Crystal, Symmetry, System, Method, Result
PtCoSi2, P4/mmm, -, PBEsol, volume 12.3 Å³/atom
WMoS4, -, "sheet, +1% uniaxial strain in its plane, at right angles to a shortest lattice vector", HSE06@PBE, theoretical band gap 2.18 eV